With r2SCAN, we obtain for a neutral Ag vacancy (site 4 of 4) in AgAl (I4mm) (24-atom cell) a density of states within about 0.4 eV of the Fermi energy of 0.354 states/eV per atom. With MACE-MPA-0 (machine-learned potential), we obtain for Ni<sub>5</sub>FeMn<sub>4</sub> (P2/m, No. 10) a G<sub>Hill</sub> of 73.59 GPa, a Young's modulus (Voigt–Reuss–Hill average) of 191.5 GPa, a largest normal-mode wavenumber at the simulation cell's Brillouin-zone center of 259.7 1/cm, a ΔE<sub>mix</sub> vs. R-3m Mn<sub>2</sub>Fe<sub>3</sub> and R-3m Mn<sub>2</sub>Ni<sub>3</sub> of -8.139 meV atom⁻¹, a Poisson's ratio (Voigt–Reuss–Hill average) of 0.301 and an aggregate compressional wave velocity V<sub>P</sub> of 5.521 km s⁻¹. Calculations on the In<sub>Zn</sub> defect in Ga<sub>3</sub>Zn<sub>2</sub>Ca (P6/mmm, No. 191) (1 in 12) with LDA (remark: doubtful: it includes the strain energy of another functional's geometry) yield a substitutional energy of 0.73 eV. With HSE06, we obtain for the (110) surface of Ca5Pd4Ag (P4/mmm) (7.4 Å film) an E<sub>vac</sub> − E<sub>F</sub> of 3.18 eV. With PBEsol, we obtain for a neutral vanadium-on-iridium antisite defect in IrV<sub>2</sub>C (P6<sub>3</sub>/mmc, No. 194) (32-atom cell, from the pure elements) a ΔE<sub>f</sub> of 0.67 eV. Calculations on SnAg<sub>8</sub>(001) (I4/mmm, No. 139) (6.1 Å film) with PET-OMat-S (machine-learned potential) yield a γ<sub>surf</sub> of 0.76 J m-2. With HSE06, we obtain for the Ni<sub>Cu</sub> defect (14-fold site) in In<sub>2</sub>Cu<sub>17</sub> (R-3m, No. 166) (1 in 34) (remark: doubtful: this method may have relaxed the cell to another structure than the given one) a substitutional energy of 0.07 eV. With PBEsol, we obtain for Ni<sub>3</sub>PdCo<sub>4</sub> (C2/m, No. 12) a density of states within about 0.2 eV of the Fermi energy of 1.125 states/eV per atom, a DOS spin polarization near E<sub>F</sub> of -71.06 %, a G<sub>Hill</sub> of 105.5 GPa, a Young's modulus (Voigt–Reuss–Hill average) of 274.5 GPa, a largest atomic spin magnetic moment of 1.741 μB and a Poisson's ratio (Voigt–Reuss–Hill average) of 0.300. With GAM, we obtain for the neutral O<sub>i</sub> defect in Zn<sub>3</sub>S<sub>2</sub>Se (I-4m2, No. 119) (30-atom cell) a calculated widest band gap in the vicinity of the Fermi level of 1.766 eV and a calculated electronic gap between occupied and empty levels of 1.766 eV. With r2SCAN, we obtain for the neutral V<sub>Sc</sub> defect (8-fold site) in Cu<sub>2</sub>PtSc<sub>4</sub>Mg (R-3m, No. 166) (32-atom cell, from the pure elements) a ΔE<sub>f</sub> of 1.70 eV. Calculations on the Sb<sub>Mg</sub> defect (site 3 of 3) in ordered MgS<sub>0.25</sub>Te<sub>0.75</sub> (Pmn2<sub>1</sub>, No. 31) (1 in 16) with DSH yield a calculated widest band gap in the vicinity of the Fermi level of 1.891 eV, a calculated electronic gap between occupied and empty levels of 1.891 eV, a total magnetic moment per cell of 1 μB and a largest atomic spin magnetic moment of 0.510 μB. With MN15-L, we obtain for the neutral Si<sub>Sn</sub> defect in SnGeSi (P-3m1, No. 164) (24-atom cell) a density of states within about 0.4 eV of the Fermi energy of 0.183 states/eV per atom.